DFT results

At the HSE06@PBE level, Ga4N3F3 (C2) shows a calculated minimum direct band gap of 2.678 eV. According to PBEsol, HfO5W (C2, No. 5) (pressure: 8 GPa) has a calculated minimum direct band gap of 2.637 eV.